DFT results

HSEsol predicts that the (001) surface of TiPt2Zn2 (space group C2/m) (13.3 Å film) has a density of states N(E) averaged over approximately EF ± 0.2 eV of 0.284 states/eV per atom.
HSE06 hybrid DFT gives a (100) surface slab of PdAu4Ag3 (about 10 Å thick ({110} on the underlying tetragonal axes), with Cu for the outermost Ag) a density of states N(E) averaged over approximately EF ± 0.2 eV of 0.210 states/eV per atom.
HSE06 hybrid DFT gives a (11-20) surface slab of TiV2C2 (about 7 Å thick (on the ordered crystal's own axes)) a density of states N(E) averaged over approximately EF ± 0.2 eV of 0.351 states/eV per atom.
HISS gives a (100) surface slab of Rh6CoPt2 (about 11 Å thick (on the ordered crystal's own axes), with Cu for the outermost Rh) a density of states N(E) averaged over approximately EF ± 0.2 eV of 0.365 states/eV per atom, an electron spin polarization in an energy window around EF of 9.47 % and a largest local magnetic moment (spin contribution) of 2.496 Bohr magnetons.
DFT-LDA gives a nanosheet of monoclinic HfPtSe3Te (space group C2/m) (1 layer) a density of states N(E) averaged over approximately EF ± 0.2 eV of 0.259 states/eV per atom.
r2SCAN meta-GGA predicts that a (001) surface slab of ScIrAl2 (about 14 Å thick (on the ordered crystal's own axes), with Si for the outermost Al) has a density of states N(E) averaged over approximately EF ± 0.2 eV of 0.446 states/eV per atom.
r2SCAN meta-GGA predicts that a (100) surface slab of WRh2Cu (about 8 Å thick ({110} on the underlying tetragonal axes)) has a density of states N(E) averaged over approximately EF ± 0.2 eV of 0.981 states/eV per atom.
BEEF-vdW gives tetragonal RuNi2Ga3 (space group P4/mmm) a density of states N(E) averaged over approximately EF ± 0.2 eV of 0.385 states/eV per atom.
HSE06 hybrid DFT predicts that a (110) surface slab of GdCu2In (about 9 Å thick, with Lu for the outermost Gd) has a density of states N(E) averaged over approximately EF ± 0.2 eV of 0.397 states/eV per atom, an electron spin polarization in an energy window around EF of 1.71 % and a largest local magnetic moment (spin contribution) of 7.133 Bohr magnetons.
DFT (PBEsol) predicts that tetragonal LaMnFeSi2(100) (space group I-4m2) (7.9 Å film) has a density of states N(E) averaged over approximately EF ± 0.2 eV of 0.727 states/eV per atom, an electron spin polarization in an energy window around EF of -19.22 % and a largest local magnetic moment (spin contribution) of 2.537 Bohr magnetons.
r2SCAN meta-GGA predicts that tetragonal HfCrN(100) (space group P4/nmm) (9.3 Å film) (remark: doubtful) has a density of states N(E) averaged over approximately EF ± 0.2 eV of 0.316 states/eV per atom, an electron spin polarization in an energy window around EF of -12.35 % and a largest local magnetic moment (spin contribution) of 3.299 Bohr magnetons.
AM05 gives the (10-10) surface of BaLa2Se3 (space group P-3m1) (15.0 Å film) a density of states N(E) averaged over approximately EF ± 0.2 eV of 0.631 states/eV per atom.
DFT (PBEsol) predicts that CePtSi (space group I41md) has a density of states N(E) averaged over approximately EF ± 0.2 eV of 1.692 states/eV per atom.
r2SCAN+SOC predicts that the (100) surface of Mg2LaZn2 (space group I4/mmm) (8.6 Å film) has a density of states N(E) averaged over approximately EF ± 0.2 eV of 0.746 states/eV per atom.
DFT (PBEsol) predicts that a (010) surface slab of Co2Pt2NiAl (about 7 Å thick (on the ordered crystal's own axes), with Fe for the outermost Al) has a density of states N(E) averaged over approximately EF ± 0.2 eV of 1.175 states/eV per atom, an electron spin polarization in an energy window around EF of -63.65 % and a largest local magnetic moment (spin contribution) of 2.999 Bohr magnetons.
optB88-vdW gives orthorhombic PdNi2B(001) (space group Cmcm) (6.6 Å film) a density of states N(E) averaged over approximately EF ± 0.2 eV of 0.649 states/eV per atom.
r2SCAN meta-GGA predicts that a (0001) surface slab of RhPd (about 9 Å thick ({0001} on the underlying hexagonal axes)) has a density of states N(E) averaged over approximately EF ± 0.2 eV of 1.554 states/eV per atom.
r2SCAN meta-GGA gives rhombohedral Sn4SbP2 (space group R-3m) a density of states N(E) averaged over approximately EF ± 0.2 eV of 0.316 states/eV per atom, a modulus of rigidity (Hill average) of 32.06 GPa, a Hill-averaged Young's modulus of 79.76 GPa, a stiffness matrix element C11 of 100.1 GPa, a stiffness matrix element C12 of 37.45 GPa and a stiffness matrix element C13 of 28.89 GPa.
r2SCAN meta-GGA predicts that the (100) surface of Ti2Nb5Mo (space group I4/mmm) (4.6 Å film) has a density of states N(E) averaged over approximately EF ± 0.2 eV of 1.371 states/eV per atom.
PBEsol+D3(BJ) predicts that a sheet of tolbachite (CuCl2) (space group C2/m) (1 layer) has a density of states N(E) averaged over approximately EF ± 0.2 eV of 1.119 states/eV per atom and a largest local magnetic moment (spin contribution) of 0.000 Bohr magnetons.
MS-PBEl predicts that tetragonal Ti4CSb2(001) (space group I4/mmm) (21.0 Å film) has a density of states N(E) averaged over approximately EF ± 0.2 eV of 0.879 states/eV per atom.
AM05 predicts that the (11-20) surface of RuPtAl4 (space group R-3m) (8.3 Å film) has a density of states N(E) averaged over approximately EF ± 0.2 eV of 0.401 states/eV per atom.
r2SCAN meta-GGA gives hexagonal La6AlSb2 (space group P-62m) a density of states N(E) averaged over approximately EF ± 0.2 eV of 1.217 states/eV per atom.
SG4 predicts that a (001) surface slab of LaRuSn (about 10 Å thick (on the ordered crystal's own axes)) has a density of states N(E) averaged over approximately EF ± 0.2 eV of 0.468 states/eV per atom.
r2SCAN+SOC predicts that BaSr2In3 (space group P4/mmm) has a density of states N(E) averaged over approximately EF ± 0.2 eV of 0.612 states/eV per atom.
HSE06 hybrid DFT predicts that CrB-type vanadium monoboride(100) (space group Cmcm) (6.0 Å film) has a density of states N(E) averaged over approximately EF ± 0.2 eV of 0.481 states/eV per atom.
HSE06 hybrid DFT predicts that hexagonal Ni2SnSb(11-20) (space group P-6m2) (3.9 Å film) (remark: doubtful) has a density of states N(E) averaged over approximately EF ± 0.2 eV of 0.328 states/eV per atom.
r2SCAN+D3(BJ) predicts that HfTiSe2Te2 (space group Cm) has a density of states N(E) averaged over approximately EF ± 0.2 eV of 0.212 states/eV per atom.
DFT-LDA predicts that tetragonal RuIrCuAl(110) (space group P4mm) (6.1 Å film) has a density of states N(E) averaged over approximately EF ± 0.2 eV of 1.040 states/eV per atom.
DFT (PBEsol) gives a (101) film of VPd3Cu2 (about 13 Å thick ({301} on the underlying tetragonal axes), with Ag for the outermost Cu) a density of states N(E) averaged over approximately EF ± 0.2 eV of 0.745 states/eV per atom.
MVS gives tetragonal ScZr8 (space group I4/mmm) a density of states N(E) averaged over approximately EF ± 0.2 eV of 1.378 states/eV per atom.
r2SCAN meta-GGA gives tetragonal HfTi4C2N3(110) (space group I4mm) (6.5 Å film) a density of states N(E) averaged over approximately EF ± 0.2 eV of 0.267 states/eV per atom.